First-principles data

Q: What does PBEsol give for the (100) face of BaZnGe3 in I4mm (4.7-Å-thick slab) (remark: doubtful)?
A: The electronic density of states near the Fermi level (within about 0.2 eV) is 0.521 states/eV per atom.

Task: estimate the PBEsol result for the (101) face of Ti5CuAl4 in P4/mmm (5.5-Å-thick slab).
Answer: electronic density of states near the Fermi level (within about 0.2 eV) 1.426 states/eV per atom

Q: What does HSE06 give for the (110) face of YScInAl in F-43m (7.5-Å-thick slab)?
A: The electronic density of states near the Fermi level (within about 0.2 eV) is 0.758 states/eV per atom.

Q: What does SCAN+rVV10 give for InBi2Te4 in R-3m?
A: The electronic density of states near the Fermi level (within about 0.2 eV) is 0.474 states/eV per atom.

Q: What does r²SCAN give for the (10-10) face of Ru2Ir2CuAl3 in R-3m (6.1-Å-thick slab)?
A: The electronic density of states near the Fermi level (within about 0.2 eV) is 0.876 states/eV per atom.

Q: What does r2SCAN+rVV10 give for CrRh in Cmmm?
A: The electronic density of states near the Fermi level (within about 0.2 eV) is 0.967 states/eV per atom and the mean carrier speed at the Fermi energy is 2.893 10⁵ m/s.

Task: estimate the LDA result for MgHf2In3 in P4/mmm.
Answer: electronic density of states near the Fermi level (within about 0.2 eV) 0.494 states/eV per atom

Task: estimate the v2-sregTM result for ZrTiSn in P4/nmm.
Answer: electronic density of states near the Fermi level (within about 0.2 eV) 0.966 states/eV per atom